Simulation summary

Formula	Space group	Case	Theory	Remark	Result
reaction between adsorbed Si3H8 and one chlorine adatom giving surface-bound SiH3SiH2SiH2 and HCl on the Si-terminated (011) face of MnP-structured RhSi (axes chosen so that b < a < c)	-	-	optB88-vdW//rev-vdW-DF2	the same calculation in rev-vdW-DF2 missed its lab check; only an estimate, as no saddle converged	reaction barrier referenced to the separately adsorbed reactants 1.20 eV
a-InGaZnO4	-	In atom (bonded to 6 O; 2.97 Å from the defect) at interstitial H (charge -1; as H on metal; nearest metals Ga at 1.8 Å, In at 2.0 Å, Ga at 2.9 Å, In at 2.9 Å and In at 3.0 Å)	r²SCAN	not checked against measurements; a learned potential made the glass; usually not the lowest form at this charge; without the cell's charged background, about 0.2 eV higher per unit of positive charge; with the core hole its sign may differ	initial-state In 1s core-level shift (CLS) from the mean In binding energy in the defect-free film 0.17 eV; initial-state contribution to the In 1s binding energy shift, referenced to the same atom with no defect present -0.13 eV
Mo2N	I41/amd	Mn migration by the vacancy mechanism, on Mo's site, paired with a vacancy of Mo	r²SCAN	this method missed its lab check; the host's order may not be its lowest; the perfect host can distort, which makes this less sure; may not be converged with the cell's size; a lower path may be missing	extrinsic diffusion activation energy (fixed vacancy concentration) 2.85 eV
product-side complex in the gas-phase protolytic ligand exchange Rh(CH2CHCH2)(CO)2 + HCl → RhCl(CO)2 + CH3CHCH2	-	singlet state	PW6B95-D3(BJ)//ωB97X-D3(BJ)	not checked against measurements	H(298 K) − ΣH(free reactants, 298 K) -86.5 kJ mol⁻¹
Si-H bond cleavage in Si(GeH3)2F-H (a cluster model of SiGe) by F⁻ in aqueous solution	-	explicit solvation by 3 further H2O, 1 mol dm⁻³ etchant, by an associative mechanism	r2SCAN-D4/SMD//B3LYP-D4	this method missed its lab check; the change with temperature is unreliable	per-bond log10 TST rate (rate in s⁻¹) for 1 M etchant at T = 80 °C 0.1
solid HfF4	C2/c	etch reaction HfF4(s) + Htfac(g) → HfF3(tfac)(g) + HF(g) (tfac = trifluoroacetylacetonate)	HSE06-D3(BJ)//r2SCAN+rVV10	only r2SCAN+rVV10 has a lab check's verdict	overall energy of reaction per atom etched 2.20 eV
reactant complex of the gas-phase abstraction Ir(MeCp)(cod) + CH3 → Ir(cyclo[CH2CH2CHCHCH2CHCHCH])(MeCp) + CH4	-	doublet; cod: 1,5-cyclooctadiene	ωB97M-V//ωB97X-D3(BJ)	not checked against measurements	H(298 K) − ΣH(free reactants, 298 K) -7.5 kJ mol⁻¹
gas-phase dissociative ionization e⁻ + SnMe2Br2 → SnMe2Br⁺ + Br + 2 e⁻	-	-	ωB97M-V//ωB97X-D3(BJ)	not checked against measurements	thermodynamic threshold (T = 0 K) 10.32 eV